DFT results

Compound, Symmetry, Case, Method, Longest Ru–neighbour distance in the first coordination sphere [Å], Mean lateral strain ε_lat [%]
RuB2, Pmmn, +2% uniaxial strain along [001], DFT (r2SCAN), 2.317, -0.376